[GAM] CrN2 (chromium dinitride) (P63/mmc), Cr-site Nb (Nb_Cr), 1 out of 18: substitution energy E_sub = 0.0 eV
[MVS] CeLuGa2O6 (R32): highest spin moment of any atom = 1.093 Bohr magnetons
[r2SCAN+SOC] CaY8 (I4/mmm), (110)-oriented surface, slab thickness = 15.0 Å: work function = 2.8 eV
[rVV10] InSb5Se4Te5 (Cm), ultrathin sheet, number of layers: 1 (remark: doubtful): EA = 4.6 eV
[PBEsol+SOC] ordered Hf0.5Ti0.5Br3 (P-31m) (remark: doubtful): highest spin moment of any atom = 0.415 Bohr magnetons
[HSE06] Cd2OSe (Cmc21), (100)-oriented surface, slab thickness = 9.3 Å: theoretical VBM–CBM gap = 1.6 eV
[rMS-RPBEl] ordered Sn0.5Ge0.0625Si0.4375 (P-4), neutral Si self-interstitial (Si_i), calculated in a cell of 32 atoms: theoretical HOMO-LUMO gap = 0.045 eV
[PBEsol] Hf5TaC2 (P3m1), neutral O interstitial, 32-atom cell: density of electronic states g(E) within roughly 0.4 eV on either side of the Fermi level = 0.652 states/eV per atom
[r2SCAN] Hf2CSn (R3m), (11-20)-oriented surface, slab thickness = 4.9 Å: theoretical VBM–CBM gap = 0.0 eV
[PBEsol] Ti6O (C2/m): density of electronic states g(E) within roughly 0.4 eV on either side of the Fermi level = 0.894 states/eV per atom
[HSE06] Al8PAs3Sb4 (R3m), Sb-site Sn (Sn_Sb) (site 1 of 4), 8.33% Sn-doped: theoretical HOMO-LUMO gap = 0.000 eV
[LDA] TiCoNiZn (F-43m), (110) surface, 8.1 Å film: work function = 4.7 eV